Computed values

## tetragonal Sc3Si2 in P4/mbm, tetragonal, neutral vacant silicon site, 30 atoms/cell
PBEsol results
density of states within about 0.4 eV of the Fermi level: 0.970 states/eV per atom

## cubic ZnMnIn2F6 in Fm-3m, cubic, substitutional gallium on the manganese site, on 1 of 4 sublattice sites
PBEsol results
remark: doubtful: the moment doesn't fit the electron count, so bands are partly filled on this k-mesh
calculated widest gap near the Fermi level: 1.386 eV
calculated gap between filled and empty levels: 0.000 eV

## InAl2NAs2, (11-20) film, about 8 Å thick (on the ordered crystal's own axes), with P for the outermost As
HSE06 results
remark: doubtful: the k-points may have missed a band edge, or a crossing of bands
calculated band gap: 1.65 eV

## rhombohedral CoRu10Mo in R-3, rhombohedral
AM05 results
density of states within about 0.4 eV of the Fermi level: 1.124 states/eV per atom

## tetragonal GaZn2CaSi(100) in I-4m2, tetragonal, 6.0 Å thick film
HSEsol results
work function: 3.97 eV

## orthorhombic Al5AgNiRhCo2 in Amm2, orthorhombic
MACE-MPA-0 (machine-learned potential) results
remark: doubtful: the cell and its end members may not have kept one structure
energy of mixing from Co2RhNi2Al5 and Co2RhAg2Al5 in the Amm2 structure: 15.48 meV/atom

## HfO2 in C2/m, (100) surface, 5.2 Å film
LDA results
ionization energy: 7.19 eV

## tetragonal Pt2TiScCa(100) in I-4m2, tetragonal, 10.9 Å thick film
PBEsol results
work function: 3.49 eV

## tetragonal CoFeNb10 in I4/mmm, tetragonal
r2SCAN results
net moment: 0.13 μB/atom

## rhombohedral ordered InP0.75As0.25(11-20) in R3m, rhombohedral, 8.4 Å thick film
r2SCAN+D4 results
remark: doubtful: it includes the strain energy of another functional's geometry
surface energy: 0.75 J/m2

## VNbO4 in P2/c, N substituting for O (next to 2 Nb and 1 V), 1 in 16
HSE06 results
substitution energy: 3.80 eV

## cubic Al2IrCr in Fm-3m, cubic
PBEsol+DMFT results
largest lasting moment of a d shell in the paramagnet: 2.911 μB
largest instantaneous moment of a d shell: 3.237 μB